PBEsol+D3 predicts that a neutral Te interstitial in monoclinic BiSb3Se2Te4 (Cm, #8) (pure-element reservoirs, 30-atom supercell) (remark: doubtful: it includes the strain energy of another functional's geometry) has an energy of formation of 1.60 eV. DFT-LDA predicts that a neutral Pd-on-Hg antisite in Pd2SbHg (Fm-3m) (32-atom cell, from the pure elements) (remark: doubtful) has an energy of formation of -0.33 eV. PET-OMAD-S (machine-learned potential) gives neutral antisite In on the Al sublattice in orthorhombic InAlAsBi (Pmm2, #25) (pure-element reservoirs, 32-atom supercell) an energy of formation of 0.14 eV. PET-OMat-S (machine-learned potential) predicts that a neutral Cl-site vacancy (5-fold site) in orthorhombic Li2MnCl4 (Fmmm, #69) (pure-element reservoirs, 28-atom supercell) has an energy of formation of 3.83 eV. r2SCAN meta-GGA predicts that a neutral Al-site vacancy in orthorhombic In2AlP2Sb (Imm2, #44) (pure-element reservoirs, 30-atom supercell) (remark: doubtful: it includes the strain energy of another functional's geometry) has an energy of formation of 3.09 eV. DFT-LDA gives neutral antisite Mo on the Te sublattice (site 1 of 2) in a sheet of molybdenum(IV) telluride (36-atom supercell, Te-rich conditions) (remark: doubtful: it includes the strain energy of another functional's geometry) an energy of formation of 4.25 eV. PET-OMat-S+D3(BJ) (machine-learned potential) gives a neutral H interstitial in monoclinic GaAl2PAs2 (Pm, #6) (pure-element reservoirs, 24-atom supercell) an energy of formation of 1.32 eV. SevenNet-l3i5 (machine-learned potential) predicts that a neutral Cl-site vacancy (next to 6 K) in cubic ordered Cs0.25K0.75Cl (Pm-3m, #221) (pure-element reservoirs, 32-atom supercell) has an energy of formation of 2.66 eV.